- gaseous CuHF⁺, singlet, rearranged, cation of: fluorohydridocopper: ωB97X-D3(BJ) Hirshfeld charge q(Cu) 0.81 e, Hirshfeld charge q(H) 0.30 e, Hirshfeld charge q(F) -0.11 e
- gaseous CuCp(NCMe)⁻, doublet, rearranged, anion of: (acetonitrile)(cyclopentadienyl)copper: ωB97X-D3(BJ) Hirshfeld charge q(Cu) 0.35 e, Hirshfeld spin population on the Cu atom 0.07
- gaseous CuCp(CNMe)⁺, doublet, cation of: (cyclopentadienyl)(methyl isocyanide)copper: ωB97X-D3(BJ) Hirshfeld charge q(Cu) 0.47 e, Hirshfeld partial charge on the cyclopentadienyl (Cp) ligand 0.26 e, Hirshfeld charge on the methyl isocyanide ligand 0.27 e, Hirshfeld spin population on the Cu atom 0.21, Cp spin population (Hirshfeld) 0.77, Hirshfeld spin population on the methyl isocyanide ligand 0.02
- gaseous Cu(OH)(dmap)⁺, triplet, cation of: (1-dimethylamino-2-propoxo)(hydroxo)copper: ωB97X-D3(BJ) (remark: a ground state's spin is unsure; the ion is at best metastable) Hirshfeld charge q(Cu) 0.65 e, total Hirshfeld charge on the hydroxido ligand -0.22 e, Hirshfeld charge on the 1-dimethylamino-2-propoxo ligand 0.57 e, Hirshfeld spin population on the Cu atom 0.61, unpaired spin population on the hydroxyl ligand from Hirshfeld analysis 0.31, Hirshfeld spin population on the 1-dimethylamino-2-propoxo ligand 1.08
- gaseous Cu(vtms), name: (vinyltrimethylsilane)copper: ωB97X-D3(BJ) Hirshfeld charge q(Cu) -0.05 e, Hirshfeld charge on the vinyltrimethylsilane ligand 0.05 e, Hirshfeld spin population on the Cu atom 0.85, Hirshfeld spin population on the vinyltrimethylsilane ligand 0.14
- gaseous CuCp(C2H4)⁻, doublet, rearranged, anion of: (cyclopentadienyl)(ethylene)copper: ωB97X-D3(BJ) (remark: the ion is at best metastable) Hirshfeld charge q(Cu) 0.34 e, Hirshfeld spin population on the Cu atom 0.21
- gaseous Cu(acac)(PF3), name: (acetylacetonato)(trifluorophosphine)copper: ωB97X-D3(BJ) Hirshfeld charge q(Cu) 0.37 e, Hirshfeld fragment charge q(acac) -0.41 e, net Hirshfeld charge of the PF3 fragment 0.04 e
- gaseous Cu(dmap), name: (1-dimethylamino-2-propoxo)copper: ωB97X-D3(BJ) Hirshfeld charge q(Cu) 0.34 e, Hirshfeld charge on the 1-dimethylamino-2-propoxo ligand -0.34 e
- gaseous CuCp(PMe3)⁺, doublet, cation of: (cyclopentadienyl)(trimethylphosphine)copper: ωB97X-D3(BJ) Hirshfeld charge q(Cu) 0.43 e, Hirshfeld partial charge on the cyclopentadienyl (Cp) ligand 0.17 e, Hirshfeld charge on the trimethylphosphine ligand 0.40 e, Hirshfeld spin population on the Cu atom 0.32, Cp spin population (Hirshfeld) 0.66, Hirshfeld spin population on the PMe3 ligand 0.03
- gaseous Cu(OiPr), name: isopropoxocopper: ωB97X-D3(BJ) Hirshfeld charge q(Cu) 0.43 e, Hirshfeld charge q(OiPr) -0.44 e
- gaseous CuCl(PF3)⁺, doublet, cation of: chloro(trifluorophosphine)copper: ωB97X-D3(BJ) Hirshfeld charge q(Cu) 0.56 e, Hirshfeld charge q(Cl) 0.09 e, net Hirshfeld charge of the PF3 fragment 0.35 e, Hirshfeld spin population on the Cu atom 0.31, Hirshfeld spin population on the Cl atom 0.67, Hirshfeld spin population on the trifluorophosphine ligand 0.01
- gaseous CuCl(PH3)⁻, doublet, anion of: chloro(phosphine)copper: ωB97X-D3(BJ) Hirshfeld charge q(Cu) -0.02 e, Hirshfeld charge q(Cl) -0.56 e, phosphine Hirshfeld charge -0.42 e, Hirshfeld spin population on the Cu atom 0.32, Hirshfeld spin population on the Cl atom 0.03, Hirshfeld spin population of the coordinated phosphine 0.65